| compound | space group | functional | direct optical absorption onset E$_{onset}$ at 1 μm⁻¹ [eV] | calculated absorption threshold measured from the band-gap energy [eV] | direct optical absorption onset E$_{onset}$ at 10 μm⁻¹ [eV] | direct absorption coefficient at 589 nm [per μm] | ideal solar cell efficiency η (thickness L = 0.5 μm, direct absorption) [%] |
|---|---|---|---|---|---|---|---|
| CsBa2Cr2H11 | I4/mmm | r²SCAN shifted to the HSE06 gap | 4.77 | 0.20 | 4.85 | 0.00 | 0.0 |